Simulation summary

GaAlNAs in P222<sub>1</sub>, (010) biaxial strain, ε = +1% by PBEsol -> E<sub>strain</sub> 1.439 meV/atom, ⟨σ<sub>∥</sub>⟩ (tension positive) 1.363 GPa
ordered NbW<sub>0.5</sub>Mo<sub>0.5</sub> in Fm-3m by SevenNet-0 (machine-learned potential) -> Hill shear modulus 37.30 GPa, E<sub>VRH</sub> 106.3 GPa, stiffness matrix element C11 292.4 GPa, stiffness matrix element C12 208.1 GPa, stiffness matrix element C44 34.37 GPa, Voigt-Reuss-Hill Poisson ratio ν<sub>VRH</sub> 0.425
ordered ZrS<sub>0.5</sub>Se<sub>0.5</sub>Te in P3m1, under uniaxial strain of +0.5% in the [11-20] direction by r2SCAN+D3(BJ) -> lattice parameter along the a axis 3.856 angstrom, cell parameter along the c axis 12.82 angstrom, density ρ 5.501 g/cm³, avg. NN distance r<sub>NN</sub> 2.716 angstrom, shortest center-to-vertex distance in the Zr coordination polyhedron 2.563 angstrom, longest Zr bond length in the first coordination shell 2.909 angstrom
ScTaGa in P4/nmm by optB88-vdW -> density of states N(E) averaged over approximately E<sub>F</sub> ± 0.4 eV 0.719 states/eV per atom